Calculated properties

compound  case  method  remark  result
chlorine-passivated germanium (110) surface  reaction PH3(g) + Cl* → PH2* + HCl(g) (exchange with a surface group; the two bonds swap partners) at a surface Ge atom, 1.36 nm² cell  transition-state theory on RPBE//r2SCAN+rVV10  not checked against measurements; includes the strain of a crowded layer  log rate (base 10, s⁻¹ per free site) with the gas at 1 Torr as the initial state, at 300 °C -24.1; log rate (base 10, s⁻¹ per free site) with the gas at 1 Torr as the initial state, at 400 °C -20.3; log rate (base 10, s⁻¹ per free site) with the gas at 1 Torr as the initial state, at 500 °C -17.4
amorphous SiO<sub>2</sub> with 4.1 × 10¹⁴ F atoms/cm²  etch step (*O)3SiF + H2O(g) → (*O)2SiF(OH) + *OH (H2O breaking the Si-O back bond), at the Si that starts bonded to F at 1.56, O at 1.61, O at 1.62 and O at 1.64 Å, whose 1.62 Å bond breaks, 1.45 nm² cell  transition-state theory on HSE06-D3(BJ)//r2SCAN+rVV10 with a ωB97M-V cluster correction  r2SCAN+rVV10 missed its lab check on barriers; one patch of a glass that a learned potential made; one site of one small amorphous model; the surface is metastable, as it has a lower form  log10 of the rate of passage through the TS in s⁻¹ per free site from the gas-phase reactant at 1 Torr and 25 °C -15.2; log10 of the rate of passage through the TS in s⁻¹ per free site from the gas-phase reactant at 1 Torr and 250 °C -7.9; log10 of the rate of passage through the TS in s⁻¹ per free site from the gas-phase reactant at 1 Torr and 600 °C -3.9; log10 of the rate constant in s⁻¹ for reaction from the adsorbed state at 25 °C -8.8; log10 of the rate constant in s⁻¹ for reaction from the adsorbed state at 250 °C -0.2
otherwise H-passivated Si(110) surface  reaction SiHCl3(g) → SiCl3* + H* (dissociative adsorption) at two top atoms that face each other across a trough (bare Si and bare Si), 1.25 nm² cell  transition-state theory on rev-vdW-DF2//r2SCAN+rVV10  r2SCAN+rVV10 missed its lab check on barriers  log rate (base 10, s⁻¹ per free site) with the gas at 1 Torr as the initial state, at 400 °C 3.3; log rate (base 10, s⁻¹ per free site) with the gas at 1 Torr as the initial state, at 600 °C 3.1; log rate (base 10, s⁻¹ per free site) with the gas at 1 Torr as the initial state, at 800 °C 3.0; log rate (base 10, s⁻¹ per free site) with the gas at 1 Torr as the initial state, at 1000 °C 3.0; log10 of the rate constant in s⁻¹ from the adsorbed state at 400 °C 12.2; log10 of the rate constant in s⁻¹ from the adsorbed state at 600 °C 12.3
amorphous Si<sub>3</sub>N<sub>4</sub> surface terminated with 4.3 NH<sub>2</sub> and 4.3 NH per nm²  etch step (*N)3SiF + HCl(g) → (*N)2SiClF + *NH (HCl breaking the Si-N back bond), at the Si that starts bonded to F at 1.61, N at 1.74, N at 1.74 and N at 1.75 Å, whose 1.74 Å bond breaks, 1.16 nm² cell  transition-state theory on HSE06-D3(BJ)//r2SCAN+rVV10 with a CCSD(T) cluster correction  r2SCAN+rVV10 missed its lab check on barriers; a higher saddle may lie on the way; its edge-sharing tetrahedra may be unusually reactive; one patch of a glass that a learned potential made; one site of one small amorphous model; the saddle covers only a later part of the step; the surface is metastable, as it has a lower form  log10 of the rate of passage through the TS in s⁻¹ per free site from the gas-phase reactant at 1 Torr and 250 °C -13.0; log10 of the rate of passage through the TS in s⁻¹ per free site from the gas-phase reactant at 1 Torr and 600 °C -6.9